Simulation summary

β-Si₃N₄(0001) surface with 6.0 NH₂/nm² and 6.0 NH/nm², reaction B-N-H* + AlMe3 → B-N-AlMe2* + CH4 (next cycle's ligand exchange; following N-H* + BCl3 → N-BCl2* + HCl and then N-BCl2* + NH3 → N-BCl(NH2)* + HCl and then N-BCl(NH2)* + NH3 → N-B(NH2)2* + HCl; the grafted B is bonded to one NH of the surface), 1.50 nm² cell
functional: HSE06-D3(BJ)//r²SCAN+rVV10
lowest unoccupied level of the slab (after the step, with any gaseous product gone, relative to vacuum): -0.98 eV

Si(100)-(2×1), with one H on each dimer atom, reaction Si-H* + AlMeCl2 → Si-AlCl2* + CH4 (ligand exchange on a hydrogen-ended surface), 1.18 nm² cell
functional: r²SCAN+rVV10
remark: its k-points omit Γ, so the gap may be too wide
lowest unoccupied level of the slab (after the step, with any gaseous product gone, relative to vacuum): -3.90 eV